DFT results

Within PBEsol, lead metastannate (PbSnO$_{3}$) [#99] (remark: doubtful) is found to have a lattice parameter c of 4.134 angstrom.
Within PBE, trilithium hexafluorovanadate (Li$_{3}$VF$_{6}$) [#148] is found to have an E$_{form}$ of -2.92 eV atom⁻¹.
Within LDA, palladium (Pd) [#225] is found to have a density ρ of 12.49 g/cm³, an average nearest-neighbor distance ⟨d$_{NN}$⟩ of 2.715 angstrom, an a-axis length of 3.840 angstrom and a mean bond length between the Pd site and its 12 nearest neighbours of 2.715 angstrom. When it is measured, the density is 12.02 g/cm³ (cubic, 293 K) and a = 3.89 Å (cubic).
Within vdW-DF2, Li4SiGeO6 [Cm] (+2.4% uniaxial strain along [001]) is found to have an effective mass of electrons of 0.64 m_e.
Within MACE-MPA-0+D3(BJ) (machine-learned potential), Ce$_{3}$SnO$_{8}$ [#12] is found to have a lowest Γ-point phonon frequency excluding acoustic modes (imaginary reported as negative) of 107.8 cm-1.
GeC$_{7}$ [#215] ((001) biaxial strain, ε = +1%) was studied in PET-MAD-S 1.6+D3(BJ) (machine-learned potential), where its volume equals 7.2 Å³/atom.
Within r2SCAN, cubic potassium tin triiodide (2 GPa) is found to have an a-axis length of 6.015 angstrom, a density ρ of 4.110 g/cm³, an average nearest-neighbor distance ⟨d$_{NN}$⟩ of 3.256 angstrom, a smallest first-neighbour distance of iodine of 3.007 angstrom, a largest I–ligand distance in the first coordination shell of 3.007 angstrom and a volume change of -9.461 %.
ScIn3O6 [R3] (+1.6% biaxial strain in the (0001) plane, other dimensions held) was studied in PBE, where its effective mass of electrons equals 0.25 m_e.
Within PBE, CdBeSSe [#156] is found to have a lowest Γ-point phonon frequency excluding acoustic modes (imaginary reported as negative) of 76.23 cm-1.
NbRh [#51] was studied in r2SCAN, where its largest Nb–ligand distance in the first coordination shell equals 3.004 angstrom.
CdZn$_{4}$Te$_{5}$ [#119] was studied in PBEsol, where its volume equals 29.1 Å³/atom.
Bi$_{4}$Sb$_{2}$Te$_{5}$Se [#156] ((0001) biaxial strain, ε = +3%) was studied in PBE+D3(BJ), where its volume equals 32.8 Å³/atom.